With optB86b-vdW, we obtain for a 6-layer stack of WS2 in AbA BcB AbA BcB AbA BcB stacking (sites lettered from the bottom, anions in capitals) (remark: not checked against measurements) a separation of the closest atomic planes of layers 1 and 2 (numbered bottom to top) of 3.067 Å, a separation of the closest atomic planes of layers 2 and 3 (numbered bottom to top) of 3.066 Å, a separation of the closest atomic planes of layers 3 and 4 (numbered bottom to top) of 3.065 Å, a separation of the closest atomic planes of layers 4 and 5 (numbered bottom to top) of 3.065 Å and a separation of the closest atomic planes of layers 5 and 6 (numbered bottom to top) of 3.068 Å.